First-principles data

Compound; Space group; System; Theory; Result
InGaSTe2; Cc, #9; -1.5% equibiaxial strain in (001), other strain components zero; r²SCAN; "lowest optical phonon at the zone centre (negative if imaginary) 39.78 cm⁻¹; mean electronic relative permittivity 7.479; long-wavelength refractive index (mean over directions) 2.735"
chalcopyrite CuGaSe2; I-42d; +1.6% uniaxial strain along [100], other dimensions held; CHGNet 0.3.0+D3(BJ) (machine-learned potential); lowest optical phonon at the zone centre (negative if imaginary) 30.80 cm⁻¹
wolframite-type gallium niobate; -; -; DFT-LDA; lowest optical phonon at the zone centre (negative if imaginary) 137.4 cm⁻¹
Cd3Zn3S2Te4; Cm, #8; +1.5% equibiaxial strain in (001), other strain components zero; HSE; lowest optical phonon at the zone centre (negative if imaginary) 29.45 cm⁻¹
Ti6Si2As; P-62m, #189; -; GGA-PBEsol; "lowest optical phonon at the zone centre (negative if imaginary) 135.3 cm⁻¹; resistivity from phonons at 300 K (in the basal plane) 60.48 μΩ cm; resistivity from phonons at 300 K (along c) 14.96 μΩ cm; electron-phonon coupling constant λ 0.137; electrons' mean free path at 300 K 10.05 nm"
SrCaCl2 (strontium calcium chloride); R-3m, #166; -; DFT-LDA; lowest optical phonon at the zone centre (negative if imaginary) 51.48 cm⁻¹
InAu2Sb (indium gold antimonide); Pm, #6; +0.75% uniaxial deformation along [010]; r²SCAN; lowest optical phonon at the zone centre (negative if imaginary) 28.35 cm⁻¹
Cu-Ga compound Cu7Ga; Fm-3m, #225; -; HSE12s; lowest optical phonon at the zone centre (negative if imaginary) 98.74 cm⁻¹